Q: What does r²SCAN with HSE06 band edges give for an interstitial Ar atom in monoclinic B4 C1 [#8] (remark: the carriers may be the host's own; a lower state may be missing; the guest may have taken a host atom's site; such peaks were too low in GaN)?
A: The vertical emission energy for radiative electron capture by the +2 state is 1.71 eV.

Q: What does ωB97X-D3(BJ) give for the formation of Sn(SiCl₂CH₃)(CH₃)₃ from Sn(CH₃)₄ and SiCl₂ via gas-phase insertion?
A: The activation entropy ΔS‡ at 298 K and 1 bar for the singlet pathway from isolated reactants is -171.6 J/(mol K) and the ZPE contribution to ΔH‡ relative to the separated reactants on the singlet surface is 4.5 kJ/mol.

Q: What does r²SCAN+rVV10 give for a cluster of 3 Pt atoms on adsorbate-free Ge(100) in the p(2×2) buckled-dimer reconstruction (most stable structure found, including reactions with the surface) (remark: this method missed its lab check; an atom lies within the surface; it reacts with the surface, and a lower structure may well be missing)?
A: The energy per atom to break the cluster up completely into isolated adatoms on the surface is 0.07 eV.

Task: estimate the ωB97M-V/SMD//B3LYP-D4 result for Ge-O bond breaking by HF₂⁻(aq) in SiGe modeled as a GeH(SiH₃)₂-OH cluster (3 extra explicit H2O, [etchant] = 1 M, associative pathway) (remark: this method missed its lab check; no saddle was found, so a constrained structure stands in for it).
Answer: G(TS1) − G(separated reactants) for Ge–F formation at 25 °C 43.7 kJ/mol and ΔG(separated reactants → Ge-O cleavage TS3) at 25 °C 23.0 kJ/mol

Q: What does HSE06-D3(BJ)//r²SCAN+rVV10 with a CCSD(T) cluster correction give for the etch step (*O)3Si(OH) + H2O(g) → (*O)2Si(OH)2 + *OH (H2O breaking the Si-O back bond, with a neighbouring group of the surface as the proton's relay) on α-cristobalite SiO2(101) with 4.9 NH2 per nm² (1.63 nm² cell) (remark: not checked against measurements; the surface is metastable, as it has a lower form)?
A: The E_ads = E(surface + reactant) − E(surface) − E(reactant) is -0.51 eV and the ΔE_rxn from isolated reactants to product is 0.10 eV.

Q: What does r2SCAN give for vacancy-mediated migration of Be in orthorhombic Si2 Ti1 [#63] (on the Si site, paired with a V_Si, axes a < c < b) (remark: not checked against measurements; activation energies built on it missed their lab check)?
A: The migration energy in the (010) plane is 1.20 eV, the upper bound on the barrier to 3D long-range migration, Em is 1.82 eV and the E_saddle,max (solute hops) − E_min (solute–vacancy pair) is 1.20 eV.

Q: What does RPBE on rescaled r²SCAN geometries give for a free-standing 0.73 nm thick (001) film of orthorhombic Hf1 Si2 [#63] (4-layer slab at 300 K, current in the [11̄0] direction) (remark: not checked against measurements)?
A: The ballistic conductance per unit width is 4.72 G₀/nm, the ballistic conductance per unit cross-sectional area is 0.498 ×10¹⁵ S/m², the ballistic conductance per unit area relative to bulk is 1.99 and the CRTA conductivity divided by the bulk value at identical τ is 2.57.

Q: What does r2SCAN give for an O atom (bonded to 1 Ga and 2 Zn; 3.04 Å from the defect) at an O vacancy (charge +2; the missing O was bonded to 1 Ga and 3 Zn; nearest metals Zn at 2.3 Å, Zn at 2.4 Å, Zn at 2.5 Å, Ga at 3.1 Å and Zn at 3.4 Å) in amorphous gallium-zinc oxide (1:5 Ga:Zn) (remark: not checked against measurements; a learned potential made the glass; includes a lasting rearrangement of the glass; without the cell's charged background, about 0.2 eV higher per unit of positive charge; with the core hole its sign may differ)?
A: The ΔEB(O 1s, initial state) with respect to the pristine-film O average is -0.05 eV and the defect-induced initial-state shift in the O 1s binding energy of the same atom is 0.24 eV.

Task: estimate the ωB97M-V//ωB97X-D3(BJ) result for the gas-phase proton-transfer reaction SiCl(CH₃)₂(OH) + H₂O → SiCl(CH₃)(OH)₂ + CH₄.
Answer: Eckart tunnelling correction κ for the highest-energy TS at 100 °C 2.9, Eckart tunnelling correction κ for the highest-energy TS at 200 °C 1.8, Eckart tunnelling correction κ for the highest-energy TS at 300 °C 1.5 and Eckart tunnelling correction κ for the highest-energy TS at 400 °C 1.3

Q: What does PBEsol (partly with r²SCAN force constants) + T-matrix and Boltzmann transport give for Ga substituting for C in 4H-SiC (4H, on C(h), q = 0, 2S = 1, n_def = 1 × 10^20 cm^-3, directional average) (remark: the same calculation in r2SCAN missed its lab check; leaves out scattering by the defect's spin or reorientation; rough, as its electronic state depends on the k-points; sensitive to a small gap between the defect's levels)?
A: The kL (T = 200 K) is 186 W/(m K), the kL (T = 400 K) is 95.8 W/(m K) and the kL (T = 600 K) is 69.1 W/(m K).

Task: estimate the r2SCAN result for a complex of Al substituting for Zr and Y substituting for Hf in ordered Hf₀.₅Zr₀.₅O₂ [#7] (polar orthorhombic phase, alternating Hf/Zr (001) layers, charge state -2).
Answer: Q_O (Bader, single atom at r = 1.0 Å from the defect centre) -1.45 e, Q_O (Bader, single atom at r = 1.8 Å from the defect centre) -1.40 e, Q_O (Bader, single atom at r = 2.4 Å from the defect centre) -1.34 e, Q_O (Bader, single atom at r = 2.7 Å from the defect centre) -1.35 e, Q_O (Bader, single atom at r = 2.8 Å from the defect centre) -1.41 e and O QTAIM charge (single atom, 3.0 Å from the defect centre, lower-valued of 2 site types there) -1.42 e

Q: What does HSE06 give for a complex of Li substituting for Ga and Mn substituting for Ga in hexagonal GaN (charge +1, spin 1/2, about Cs symmetry, nucleus: N with 3 Ga at 1.94 Å, 5.13 Å from the atom with the most spin) (remark: the ground state is unsure; may not be the lowest state of this charge; may be spin-contaminated)?
A: The isotropic part of the nitrogen-14 hyperfine tensor is -28.5 MHz, the ¹⁴N anisotropic hyperfine constant b (A∥ = a + 2b) is -36.4 MHz, the e²Qq/h (¹⁴N) is 4.46 MHz, the EFG asymmetry parameter η is 0.01, the ∫(ρ↑ − ρ↓) dV over the atom's Voronoi cell is -0.791 electrons and the s-orbital spin population in the atom's PAW sphere is -0.020 electrons.